{"formula": "zircon-type ZrSiO₄", "case": "N dopant on an O site, net spin 2 μB at charge +3 and 1 μB at charge +2, in a metastable form at charge +2", "xc": "DD-r²SCAN", "remark": "one charge is never the lowest (negative U); the same atoms are lower as another defect; one vibration describes it poorly; such values missed their lab check", "Huang–Rhys factor in charge state +3, starting from the geometry of charge state +2": 59, "energy of the effective phonon mode at charge +3, 1D configuration coordinate for the +3/+2 transition [meV]": 25, "Huang–Rhys factor in charge state +2, starting from the geometry of charge state +3": 47, "energy of the effective phonon mode at charge +2, 1D configuration coordinate for the +3/+2 transition [meV]": 40, "full width at half maximum of the emission band at 0 K for electron capture at charge +3 [eV]": 0.62}
{"formula": "fluorinated HfO₂(001) (monoclinic), 7.6 bridging F nm⁻², after adsorption of 5.7 HF nm⁻²", "case": "removal of one surface atom as HfF4(g), 1.05 nm² cell", "xc": "r²SCAN+rVV10", "remark": "not checked against measurements; a rebuilt layer, which a real surface needn't reach; an upper bound; the starting surface has a lower form", "energy required for removal at the least strongly held site found, any ligands being taken from the surface [eV]": 4.87}
{"formula": "Nb monomer at a close-packed step on Ta(110)", "xc": "transition-state theory on r²SCAN+rVV10 with PBEsol's prefactor", "remark": "this method missed its lab check on barriers; the slab's magnetism may be an artefact", "jump rate per path over the step edge to the lower terrace at 25 °C [s⁻¹]": 5.8e-19, "jump rate per path over the step edge to the lower terrace at 100 °C [s⁻¹]": 9.2e-13, "jump rate per path over the step edge to the lower terrace at 250 °C [s⁻¹]": 1.1e-05, "jump rate per path over the step edge to the lower terrace at 400 °C [s⁻¹]": 0.087}
{"formula": "Cu in place of one Ti atom 4.5 Å below the Ti(0001) surface", "xc": "r²SCAN+rVV10 on rescaled rev-vdW-DF2 geometries", "remark": "the same calculation in rev-vdW-DF2 missed its lab check on pure metals; magnetic, but relaxed without spin", "formation energy of substitutional Cu on the Ti site (referenced to the elemental solids) [eV]": 0.16}